- ScGe2 (Cmcm), -2.4% biaxial strain in the (001) plane: rev-vdW-DF2 D(E) averaged from about 0.2 eV below to about 0.2 eV above E_F 0.380 states/eV per atom
- CoIr₇Mn₄ (C2), in the unit cell of Ru₄CoIr₇: DFT (r2SCAN) net magnetic moment μ 1.07 μ_B/atom
- CoNi₂Ru₅ (I4/mmm), P = 8 GPa: DFT (PBEsol) V/N 12.0 Å3/atom
- C₇H₆N₄Se₃ (P1̄): GW (G0W0 from PBEsol) calculated min. direct gap 3.375 eV
- Al₅AsP₂Sb₂ (Imm2), P = 3 GPa: DFT (PBEsol) (remark: doubtful) electron effective mass 0.26 m0
- BaNiP₄Pd (I4̄m2): DFT (r2SCAN) D(E) averaged from about 0.2 eV below to about 0.2 eV above E_F 0.359 states/eV per atom
- NbPd₄Ta (Cmmm), -1% biaxial strain parallel to (001): DFT (r2SCAN) V/N 15.6 Å3/atom
- AuPt₂Sr₆ (P3̄1m): WC (remark: doubtful: it includes the strain energy of another functional's geometry) heat of formation -0.58 eV per atom
- MnNiSn (P6₃/mmc): r2SCAN-L D(E) averaged from about 0.2 eV below to about 0.2 eV above E_F 0.600 states/eV per atom, spin polarization near the Fermi level -38.42 %, max. atomic spin moment m_s 3.401 μ_B
- HfZrMo4O16 (C2), -0.5% biaxial strain in the (001) plane: DFT (r2SCAN) strong-absorption onset (α = 10 μm⁻¹) 3.701 eV, reflectance (589 nm) 17.27 %, n(589 nm) 2.422, imaginary part of the refractive index at 589 nm 0.000, n(193 nm) 2.067, imaginary part of the refractive index at 193 nm 1.189
- Cu₂MgSSe₃Si (Cm): DFT-LDA (remark: doubtful: it includes the strain energy of another functional's geometry) heat of formation -0.57 eV per atom
- Pb₄S₃Se₂Sn (I4/mmm), +1.2% biaxial strain parallel to (110): DFT (r2SCAN) strain energy 3.243 meV/atom, average in-plane stress (tensile positive) 1.582 GPa